Calculated properties

Task: estimate the HSE06 result for hexagonal Ni7Au2 (space group No. 189) (remark: doubtful).
Answer: formation energy from the elements 0.0 eV/atom

Q: What does r²SCAN give for orthorhombic Rh3Cu2Ag2 (space group No. 63)?
A: The calculated band-gap energy is 0.0 eV.

Q: What does r2SCAN+D3(BJ) give for hexagonal LuHI2 (space group No. 194)?
A: The calculated lowest direct bandgap is 3.552 eV.

Task: estimate the HSE06 result for orthorhombic MgY3Rh3Zn2 (space group No. 38).
Answer: N(E) within ~0.2 eV of E_F 0.409 states/eV per atom

Task: estimate the rigid-ion Morse (force field) result for orthorhombic LiZn2ScO4 (space group No. 40) (remark: doubtful: it relaxed to a cell whose proportions differ from the given one's by over 8%).
Answer: B_0 109 GPa

Q: What does r2SCAN+D3(BJ) give for monoclinic Bi4As4Se8TeS3 (space group No. 6)?
A: The harmonic mean of the directional hole effective masses is 0.242 m_0.

Q: What does PBEsol give for cubic ScCu5 (space group No. 216)?
A: The Voigt-Reuss-Hill Poisson ratio ν_VRH is 0.345, the longitudinal sound velocity v_l (polycrystalline) is 5.135 km s⁻¹, the speed of sound (shear waves, polycrystal) is 2.497 km s⁻¹ and the Debye temperature Θ_D from the average sound velocity is 355.4 K.

Q: What does r²SCAN give for rhombohedral InPbSb (space group No. 160) (at the lattice parameters of InSnSb)?
A: The N(E) within ~0.2 eV of E_F is 0.415 states/eV per atom.

Task: estimate the PBEsol result for tetragonal CrPt6Pb (space group No. 123).
Answer: net magnetization 0.4 μB per atom

Q: What does HSE06 give for hexagonal Ru9Ni (space group No. 187)?
A: The N(E) within ~0.2 eV of E_F is 0.588 states/eV per atom.

Task: estimate the PBEsol result for cubic Hf3Sn (space group No. 223).
Answer: B_0 120 GPa

Q: What does r²SCAN give for Nb3PbC (space group Cmcm) (on the lattice of Nb3SnC)?
A: The N(E) within ~0.2 eV of E_F is 0.568 states/eV per atom.

Q: What does r²SCAN give for orthorhombic BaCaRu2O6 (space group No. 31) (under an applied pressure of 5 GPa)?
A: The average volume per atom is 12 A^3/atom.

Task: estimate the PET-MAD-S 1.6 (machine-learned potential) result for trigonal Ge7SiC4 (space group No. 156).
Answer: C44 55.13 GPa, Voigt-Reuss-Hill Poisson ratio ν_VRH 0.245, hardness (Vickers, empirical estimate) 10.06 GPa, longitudinal sound velocity v_l (polycrystalline) 6.062 km s⁻¹, speed of sound (shear waves, polycrystal) 3.521 km s⁻¹ and Debye temperature Θ_D from the average sound velocity 471.1 K

Task: estimate the Stillinger-Weber (force field) result for rhombohedral Cd3Hg2Se4Te (space group No. 160).
Answer: B_0 50 GPa

Q: What does PBEsol give for cubic Pb2ZnWO6 (lead zinc tungstate) (space group No. 225)?
A: The D_calc is 9.933 g cm⁻³, the average nearest-neighbour interatomic distance is 2.117 Å, the a is 7.979 Å and the avg. NN distance at the Pb site (12 neighbors) is 2.822 Å.

Task: estimate the HSE06 result for monoclinic CsTaBr6 (cesium hexabromotantalate(V)) (space group No. 12) (at the lattice parameters of CsTaCl6).
Answer: calculated band-gap energy 2.8 eV

Task: estimate the PBEsol+U result for BaAuNiF6 (space group C2).
Answer: max. atomic spin moment m_s 1.771 μ_B

Task: estimate the rVV10 result for monoclinic C6Br4O6Ru2 (space group No. 12) ([100]–[010] shear strain: +3.6%) (remark: doubtful).
Answer: harmonic mean of the directional hole effective masses 5.486 m_0

Task: estimate the MACE-MPA-0 (machine-learned potential) result for orthorhombic Ta2Nb3Pd (space group No. 65).
Answer: minimum optical phonon frequency ω_min at the Γ point (imaginary modes negative) 79.04 1/cm

Task: estimate the r²SCAN result for hexagonal Ti7NbS8 (space group No. 187).
Answer: average volume per atom 15 A^3/atom

Q: What does r²SCAN give for rhombohedral Tl3SeO3F3 (space group No. 160)?
A: The D_calc is 7.565 g cm⁻³, the average nearest-neighbour interatomic distance is 2.113 Å, the a is 6.001 Å and the avg. NN distance at the Se site (6 neighbors) is 1.830 Å.

Q: What does MACE-MPA-0 (machine-learned potential) give for hexagonal ScZrSnN (space group No. 187)?
A: The B_0 is 132 GPa.

Q: What does LDA give for CaMg5As4 (space group P-3m1) (+1% biaxial strain in the (0001) plane)?
A: The harmonic mean of the directional hole effective masses is 0.196 m_0, the energy relative to the unstrained structure is 1.740 meV/atom and the average in-plane stress (tensile positive) is 1.308 GPa.

Task: estimate the r²SCAN result for ZrAuIn (space group P42/mmc).
Answer: N(E) within ~0.4 eV of E_F 0.591 states/eV per atom and total-energy difference E − E(ordered F-43m) 323.5 meV/atom

Task: estimate the r²SCAN result for Ru2AgCu3 (space group Amm2) (-1.5% uniaxial strain along [001]).
Answer: N(E) within ~0.2 eV of E_F 1.047 states/eV per atom, energy relative to the unstrained structure 1.440 meV/atom and axial stress under uniaxial loading (tensile positive) -2.316 GPa

Task: estimate the r2SCAN-L result for Sr2Au6In (space group Fm-3m) (at 0.5 GPa) (remark: doubtful).
Answer: N(E) within ~0.2 eV of E_F 0.237 states/eV per atom

Q: What does r2SCAN+rVV10 give for PdF2-type NiF2 (space group Pa-3) (spins up-up-down-down)?
A: The max. atomic spin moment m_s is 1.750 μ_B and the total energy relative to the ferromagnetically initialised calculation is -18.59 meV per Ni atom.
As measured, NiF2 (tetragonal, P42/mnm) has an ordered moment of 2 μB (for Ni, 23 K).

Task: estimate the WC result for D022 niobium trialuminide ([100]–[001] shear strain: +2.25%).
Answer: calculated band-gap energy 0.0 eV
Measurements on unstrained NbAl3 (phase not stated) find a band gap of 0 eV (metallic, no gap).

Q: What does r²SCAN give for Mg2Sc2Ti (space group I4/mmm)?
A: The N(E) within ~0.2 eV of E_F is 0.711 states/eV per atom.

Q: What does TASK give for Au2HgSnS2Te2 (space group Fmm2)?
A: The calculated band-gap energy is 0.2 eV.

Q: What does BEEF-vdW give for SnVS3Se (space group Pm) (remark: doubtful: it includes the strain energy of another functional's geometry)?
A: The formation energy from the elements is -0.5 eV/atom.